According to r²SCAN ΔSCF on r²SCAN+rVV10 geometries, a C atom (in C5H2F6O2; bonded to H and 2 C) of reacted hexafluoroacetylacetone (enol) (turned into C5H3F6O3 (with OH from the slab, on Ge)) on Ge(100)-(2×1) with every dimer capped by one OH and one H, the OH groups aligned on one side of the row (θ = 0.78 nm⁻²) (remark: its lab check passed, but had no case like this; other products may be lower) has a BE(C 1s) relative to E_vac of the surface prior to adsorption (single-line experimental calibration) of 289.48 eV. According to r²SCAN-D4//ωB97X-D3(BJ), an intermediate of the gas-phase ligand exchange Ti(CH3)CpCl2 + Al(CH3)3 → Ti(CH3)2CpCl + Al(CH3)2Cl (spin singlet, original and newly formed bonds coexisting) (remark: not checked against measurements) has an enthalpy at 298 K with respect to the infinitely separated reactants of -17.2 kJ/mol.